{"compound": "[Ir(C3H2O4)(H2O)4]⁺ in aqueous solution", "system": "octahedral, singlet, ligand bound by 2 carboxyl O; ligand, in any protonation state: malonate", "method": "B3LYP-D4/C-PCM with no outer waters", "r(O–H) for the most positive H [Å]": 0.975, "vibrational ZPE [kJ/mol]": 418.4, "coordination number of Ir": 6}
{"compound": "[Bi(C2H3N3)2(H2O)6]3+ in water", "system": "square antiprismatic, singlet, ligand bound by 2 ring N, protonated at ring N ×2; ligand, in any protonation state: 1,2,4-triazole", "method": "B3LYP-D4/C-PCM with no outer waters", "r(O–H) for the most positive H [Å]": 0.972, "vibrational ZPE [kJ/mol]": 705.3, "coordination number of Bi": 8}
{"compound": "[AgBr(H2O)2]⁰(aq)", "system": "distorted T-shaped, singlet", "method": "B3LYP-D4/C-PCM with no outer waters", "r(O–H) for the most positive H [Å]": 0.971, "vibrational ZPE [kJ/mol]": 123.8, "coordination number of Ag": 3}
{"compound": "[Ba(C3H2O4)(H2O)8]⁰(aq)", "system": "tricapped trigonal prismatic, singlet, ligand bound by 1 carboxyl O; ligand, in any protonation state: malonate", "method": "B3LYP-D4/C-PCM with no outer waters", "r(O–H) for the most positive H [Å]": 0.970, "vibrational ZPE [kJ/mol]": 631.8, "coordination number of Ba": 9}